crystal, symmetry, method, remark, ΔE_mix vs. R-3m Y2CSe and R-3m La2CSe [meV per atom]
La5YC3Se3, Cm, LDA, doubtful: it includes the strain energy of another functional's geometry, 12.94